HSE predicts that C5H6Br2S5 [P-1] has a calculated smallest direct gap of 2.31 eV and a calculated band-gap energy (incl. SOC) of 2.31 eV.

HSE gives BaPd2S3 [P41212] a calculated smallest direct gap of 2.12 eV and a calculated band-gap energy (incl. SOC) of 1.79 eV.

HSE gives FrBH4 [F-43m] a calculated smallest direct gap of 6.88 eV, a calculated band-gap energy (incl. SOC) of 6.62 eV and a calculated direct band gap with SOC of 6.72 eV.

r2SCAN+rVV10 predicts that Sr6Bi3As [P21/c] has a calculated smallest direct gap of 0.74 eV and a calculated band-gap energy (incl. SOC) of 0.49 eV.

r2SCAN+rVV10 gives C9H17NO4 [P21] a calculated smallest direct gap of 5.60 eV.

HSE predicts that K3Ag3ZnF8 [R-3m] has a calculated smallest direct gap of 3.99 eV and a calculated band-gap energy (incl. SOC) of 3.87 eV.

HSE predicts that Ni2In-type SrF2 [P63/mmc] has a calculated smallest direct gap of 8.29 eV and a calculated band-gap energy (incl. SOC) of 8.29 eV.

r2SCAN+U predicts that Na2Li3FeO4 [Pnnm] has a calculated smallest direct gap of 3.19 eV.